Compound & Functional & Remark & Thermochemical threshold energy at 0 K [eV] \\
\hline
gas-phase dissociative electron attachment e⁻ + Nb(NtBu)H2 → Nb(NtBu)H + H⁻ & ωB97M-V//ωB97X-D3(BJ) & not checked against measurements & 2.25 \\
gas-phase dissociative ionization e⁻ + SnPhCl3 → SnPhCl2 + Cl⁺ + 2 e⁻ & r²SCAN-D4//ωB97X-D3(BJ) & not checked against measurements & 16.69 \\
the gas-phase dissociative ionization e⁻ + YCl2(NCO) → YCl(NCO) + Cl⁺ + 2 e⁻ & CCSD(T)//ωB97X-D3(BJ) & not checked against measurements & 18.21 \\
gas-phase dissociative ionization e⁻ + ZnMe(NHMe) → ZnMe + NHMe⁺ (rearranged) + 2 e⁻ & CCSD(T)//ωB97X-D3(BJ) & not checked against measurements & 9.38 \\
the gas-phase ion-pair formation e⁻ + SnF2(NH2)2 → SnF2(NH2)⁻ + NH2⁺ + e⁻ & PBE0-D3(BJ)//ωB97X-D3(BJ) & not checked against measurements & 10.94 \\
gas-phase dissociative ionization e⁻ + SnF4(NMe3) → SnF4⁺ + NMe3 + 2 e⁻ & r²SCAN-D4//ωB97X-D3(BJ) & not checked against measurements & 15.14 \\
dissociative ionization of gas-phase FeOCl by electron impact to give FeCl⁺ + O + 2e⁻ & CCSD(T)//ωB97X-D3(BJ) & not checked against measurements; some of this molecule's thresholds have a large triples correction; a ground state's spin is unsure & 12.81 \\
gas-phase dissociative electron attachment e⁻ + Mg(allyl)2 → Mg(allyl) + allyl⁻ & ωB97M-V//ωB97X-D3(BJ) & not checked against measurements & 1.81 \\
the gas-phase dissociative ionization e⁻ + AlH(OH) → Al(OH)⁺ + H + 2 e⁻ & PBE0-D3(BJ)//ωB97X-D3(BJ) & not checked against measurements & 10.40 \\
e + RhFCl2 → F + RhCl2+ + 2e (dissociative ionization, gas phase) & PBE0-D3(BJ)//ωB97X-D3(BJ) & not checked against measurements; a ground state's spin is unsure & 12.85 \\
gas-phase ion-pair dissociation e⁻ + ZrOI → ZrO⁺ + I⁻ + e⁻ & r²SCAN-D4//ωB97X-D3(BJ) & not checked against measurements & 7.30 \\
gas-phase dissociative electron attachment e⁻ + SiHMeCl → SiMeCl + H⁻ & CCSD(T)//ωB97X-D3(BJ) & not checked against measurements & 1.69 \\